Simulation summary

r2SCAN with semicore states gives an In atom (bonded to 5 O at 1.99 to 2.41 Å) in a-InGaZnO (In:Ga:Zn = 1:1:4) (defect-free, quenched sample 3) (remark: such values missed their lab check, which had only other elements; a learned potential made the glass; the sign means little, as η is near 1) a C_Q(¹¹⁵In) of 347 MHz.
r2SCAN+rVV10 predicts that one cobalt atom on an unsupported, defect-free hexagonal bilayer of SiO2 (at the transition state for passing through) has a distance from the sheet's mid-plane of 0.54 Å, a Co Bader charge of 0.15 e, a Co magnetic moment (Hirshfeld) of 2.53 μ_B, a N↑ − N↓ of 3 μ_B, a minimum Co–O distance of 2.85 Å and a minimum Co–Si distance of 3.12 Å.
rev-vdW-DF2 predicts that the reaction Ni(Me-amd)2* + H* → Ni(Me-amd)* + HMe-amd* on Ni-terminated δ-Ni2Si(100) (axes b < a < c) (HMe-amd: N,N'-dimethylacetamidine, Me-amd: N,N'-dimethylacetamidinate) (remark: the saddle is only one stage's, and another may be higher; the barrier may be far too high, as the path may not begin at the reactant's lowest pose; DFT didn't follow the whole path) has a TS Ni···N distance (bond cleavage) of 1.96 Å, a forming N-H bond distance at the TS of 1.43 Å, a magnitude of the TS imaginary frequency with the slab atoms held fixed of 919 cm⁻¹, a net QTAIM charge on the adsorbate in the transition state of -0.40 e and a ΔZPE‡ (forward) of -0.05 eV.
ωB97M-V//ωB97X-D3(BJ) predicts that the gas-phase dissociative electron attachment e⁻ + SnMe3Cl → SnMe3 + Cl⁻ (remark: not checked against measurements) has a thermochemical onset at 0 K of 0.70 eV.
harmonic transition-state theory on r2SCAN+rVV10//rev-vdW-DF2 gives the surface reaction SiF2N(CH3)2(a) → SiFN(CH3)2(a) + F(a) on the Si termination of hexagonal MoSi2(10-11) (remark: the same calculation in rev-vdW-DF2 missed its lab check on barriers; the surface itself rearranges; the barrier may be too low, as DFT didn't follow the whole path) a log10 k_fwd (s⁻¹) at 200 °C of 4.2, a log10 k_fwd (s⁻¹) at 300 °C of 5.7, a log10 k_fwd (s⁻¹) at 400 °C of 6.8 and a log10 kb (s⁻¹ per site, unit coverages) at 300 °C of 6.4.
binary-encounter-Bethe (BEB) theory on Hartree-Fock orbitals with an ωB97M-V threshold predicts that gaseous c-C4F6 (name: hexafluorocyclobutene) (remark: not checked against measurements) has an electron-impact ionization rate constant (Maxwellian EEDF, Te = 2 eV) of 4.2e-17 m³/s, an electron-impact ionization rate constant (Maxwellian EEDF, Te = 3 eV) of 4.9e-16 m³/s, an electron-impact ionization rate constant (Maxwellian EEDF, Te = 5 eV) of 4.8e-15 m³/s and an electron-impact ionization rate constant (Maxwellian EEDF, Te = 10 eV) of 3.9e-14 m³/s.
RPBE//rev-vdW-DF2 gives SiH2SiH2 adsorbed on Si-terminated PtSi(011) (axes b < a < c) (remark: the same calculation in rev-vdW-DF2 missed its lab check) an E_form using SiH4 gas and H2 gas as references of -1.02 eV.
r2SCAN+rVV10 predicts that a Cl atom (bonded to Hf, and to Hf of the surface) of intact adsorbed HfCl4 on amorphous HfO2 with 6.7 OH groups/nm² (coverage 0.84 per nm²) (remark: one small patch, and a learned potential made the glass) has a d(Cl–Hf) of 2.51 Å, a chlorine–hafnium bond distance to the surface of 2.75 Å and a height h above the top non-H atom of the adsorbate-free slab of -0.5 Å.